First-principles data

Compound & Symmetry & Case & Functional & Remark & Result \\
\hline
trigonal HfSi₃C₂Ge₂ & P3m1 & P = 4 GPa & DFT (PBE) & - & electronic DOS in a window of about ±0.2 eV centered on the Fermi energy 0.261 states/eV per atom \\
orthorhombic Fe-Pt-Ni compound Fe₂Pt₃Ni₃ & Cmmm & +3% strain along [010], no Poisson relaxation & DFT (PBE) & - & electronic DOS in a window of about ±0.2 eV centered on the Fermi energy 0.843 states/eV per atom; spin polarization around the Fermi energy -57.01 %; maximum atom-resolved spin moment 3.150 μ_B; energy relative to the unstrained structure 10.38 meV per atom; σ (uniaxial, tension positive) 8.387 GPa \\
rhombohedral Hf₂Zr₂C₃N & R3̄m & (101̄0)-plane biaxial strain: +0.8% & DFT (PBE) & - & computed band gap 0.00 eV \\
AuCu3-type lanthanum tristannide & - & - & DFT (PBEsol) & doubtful & electronic DOS in a window of about ±0.2 eV centered on the Fermi energy 0.582 states/eV per atom \\
trigonal CdHgZn₂S₄ (cadmium mercury zinc sulfide) & P3m1 & - & HSE06@PBE & - & computed band gap 1.59 eV \\
WMoS2Te2 & P-6m2 & +1% uniaxial strain along [0001], other dimensions held & PBE+D3(BJ) & without LO-TO splitting & highest phonon wavenumber at q = 0 (without LO–TO splitting) 431 cm^-1 \\
full-Heusler VFe₂Al & - & +2% equibiaxial strain in (110), other strain components zero & WC & without LO-TO splitting & highest phonon wavenumber at q = 0 (without LO–TO splitting) 375 cm^-1 \\
SbScSe2Te & R3m & - & SevenNet-0+D3(BJ) (machine-learned potential) & doubtful: it relaxed to a cell whose proportions differ from the given one's by over 8% & formation energy from the elements -0.86 eV/atom \\